| formula | symmetry | case | method | remark | result |
|---|---|---|---|---|---|
| TiSi | Pnma | N migration by the interstitial mechanism, at the highest saddle for diffusion in three dimensions, N next to 1 Si and 3 Ti | DFT-r2SCAN | rough, from a coarse k-mesh | relaxation volume 10.9 Å³ |
| a-SiO₂ (4.1 OH/nm²) | - | reaction C4H10O3P* + H2O → BuPO3H2 + OH* at a full inhibitor layer of butylphosphonic acid (bound by BuPO3H2 + OH* → PC4H10O3* + H2O; 3.4 per nm²), 1.45 nm² cell, gas at 10 Pa | transition-state theory on HSE06-D3(BJ)//r2SCAN+rVV10 | r2SCAN+rVV10 missed its lab check on layers' densities and losses; one patch of a glass that a learned potential made; the loss may only thin the layer; the saddle covers only part of the step; the slab has a lower form; the top comes before the co-reactant splits | log10 of the net rate per site in s⁻¹, ignoring competing reactions (150 °C) -7.4; log10 of the net rate per site in s⁻¹, ignoring competing reactions (250 °C) -5.8; log10 of the net rate per site in s⁻¹, ignoring competing reactions (350 °C) -4.7; log10 of the net rate per site in s⁻¹, ignoring competing reactions (450 °C) -3.9 |
| reaction cyclo[CH2CH2CH2CH2CH2]* → cyclo[CH2CH2CH2CH2CH]* + H* on Si-terminated C49-TiSi2(021) (axes a < c < b) | - | - | RPBE//rev-vdW-DF2 | not checked against measurements | reaction energy (each species adsorbed separately) -0.03 eV |
| surface-mediated loss of the CH₃C(CH₃)O ligand, Ti(CH₃C(CH₃)O)* → Ti* + CH₃C(CH₃)O*, on N/Ti-terminated TiN(100) | - | - | harmonic transition-state theory on r2SCAN+rVV10//rev-vdW-DF2 | the same calculation in rev-vdW-DF2 missed its lab check on barriers | log10 of the forward rate constant in s⁻¹ (200 °C) -7.1; log10 of the forward rate constant in s⁻¹ (300 °C) -3.4; log10 of the forward rate constant in s⁻¹ (400 °C) -0.8; log10 of the backward rate constant in s⁻¹ (300 °C, per site at unit coverages) 11.6 |